Calculated properties

Q: What does r²SCAN give for Ti4GaGe3Sb3Te in P4/nmm?
A: The formation energy is -0.5 eV per atom.

Q: What does r²SCAN give for MnPt3 in I4/mmm?
A: The formation energy is -0.4 eV per atom.

Task: estimate the r²SCAN result for Ti2RuO6 in Cmmm.
Answer: formation energy -2.6 eV per atom

Q: What does r²SCAN give for BaCa in P4/mmm?
A: The formation energy is 0.0 eV per atom.

Task: estimate the HSE06 result for Cu4Si5O12 in I-4.
Answer: formation energy -2.2 eV per atom

Q: What does r²SCAN give for Ag2BeSiSe4 in I-4?
A: The formation energy is -0.5 eV per atom.

Q: What does r2SCAN+rVV10 give for UNF3 in P212121 (nonmagnetic calculation)?
A: The formation energy is -2.9 eV per atom.

Task: estimate the r²SCAN result for BaB6O10 in P213.
Answer: formation energy -2.7 eV per atom

Task: estimate the r2SCAN+rVV10 result for CaNi in P63/mmc.
Answer: formation energy -0.1 eV per atom

Task: estimate the r2SCAN+rVV10 result for HgSe3 in C2.
Answer: formation energy -0.1 eV per atom

Q: What does r²SCAN give for Ba3MgAu5 in Pmmn?
A: The formation energy is -0.8 eV per atom.

Task: estimate the r2SCAN+rVV10 result for Li2ZnGeSe4 in I-4.
Answer: formation energy -0.9 eV per atom

Q: What does r²SCAN give for Cm3O in P-3m1?
A: The formation energy is -1.4 eV per atom.

Q: What does r²SCAN give for CuAl2SnSiAs5 in Cm?
A: The formation energy is -0.3 eV per atom.

Task: estimate the r²SCAN result for TaS2Cl2 in Fddd.
Answer: formation energy -1.2 eV per atom

Task: estimate the r²SCAN result for HfV2N3 in P2/c.
Answer: formation energy -1.5 eV per atom

Q: What does HSE06 give for AgCuMgSiTe4 in I-4?
A: The formation energy is -0.4 eV per atom.

Q: What does r²SCAN give for Ag3Hg2Zn2 in I4/mmm?
A: The formation energy is 0.0 eV per atom.

Q: What does HSE06 give for CuNbWO6 in R3?
A: The formation energy is -2.0 eV per atom.

Task: estimate the r2SCAN+rVV10 result for LiBi6Zr6S19Cl5 in Pmn21 (nonmagnetic calculation).
Answer: formation energy -1.3 eV per atom

Q: What does r2SCAN+rVV10 give for IrGe4As3 in P1?
A: The formation energy is -0.2 eV per atom.

Q: What does r2SCAN+U+rVV10 give for Co2O3 (cobalt sesquioxide) in I-4m2?
A: The formation energy is -0.9 eV per atom.

Task: estimate the r2SCANh result for NaLaMg4Zn12N12 in P312.
Answer: formation energy -0.3 eV per atom

Q: What does r²SCAN give for La2CuNbO6 in P21/c?
A: The formation energy is -3.0 eV per atom.

Q: What does r²SCAN give for YAlSi in Cmcm?
A: The formation energy is -0.7 eV per atom.

Q: What does r²SCAN give for Ba2La2Cu5Au in P-3m1?
A: The formation energy is -0.3 eV per atom.

Task: estimate the r²SCAN result for CuNbMoO6 in P21.
Answer: formation energy -2.1 eV per atom

Task: estimate the PBEsol result for Cs2Ir2Cu4P5 in I4/mmm.
Answer: formation energy -0.4 eV per atom

Q: What does r²SCAN give for Sc4Hf3N8 in I4/mmm?
A: The formation energy is -1.9 eV per atom.

Task: estimate the r²SCAN result for Ta3V10S24 in Cm.
Answer: formation energy -1.1 eV per atom

Task: estimate the r²SCAN result for Lu3Zr4Pd4 in I4/mmm.
Answer: formation energy -0.6 eV per atom

Task: estimate the r²SCAN result for Ba2Ag2GeAs in P-6m2.
Answer: formation energy -0.7 eV per atom